First-principles data

According to BEEF-vdW, D019 WCo3 [P63/mmc] (+1.5% biaxial strain in the (10-10) plane) has a density of states within about 0.2 eV of the Fermi level of 0.686 states/eV per atom, a spin polarisation near the Fermi level of -19.58 %, a largest spin moment on one atom of 0.441 μB, an energy relative to the unstrained cell of 8.196 meV/atom and a mean in-plane stress, positive in tension of 7.399 GPa.
According to r²SCAN, WNb2VC4 [Pmm2] has a density of states within about 0.2 eV of the Fermi level of 0.718 states/eV per atom.
At the WC level, Nb2SnS3Se3 [P3m1] shows a density of states within about 0.2 eV of the Fermi level of 0.493 states/eV per atom.
At the LDA level, YCo2BSi [I4mm, no. 107] (lattice parameters set to ScCo2BSi values) shows a density of states within about 0.2 eV of the Fermi level of 0.370 states/eV per atom.